Simulation summary

We ran r2SCAN+rVV10 on a surface Al atom (bonded to 3 N, and to O of the adsorbate; level with the adsorbate-free surface's top heavy atom) beside intact adsorbed N2O on pristine AlN (10-10) facet (adsorbed at a surface density of 1.08 × 10¹⁴ per cm²) and found that its shortest bond length Al-N is 1.86 Å, its longest bond length Al-N is 1.90 Å and its bond length Al-O (to the adsorbate) is 1.80 Å.